Calculations on [PdCl(OH)(H2O)2](aq) (singlet, square-planar structure) with B3LYP-D4/C-PCM with no outer waters yield a Pd–Cl bond distance of 2.298 Å, a bond length R(Pd–OH) of 1.958 Å, a shortest Pd–O(water) distance of 2.116 Å and a d_max(Pd–OH2) of 2.127 Å.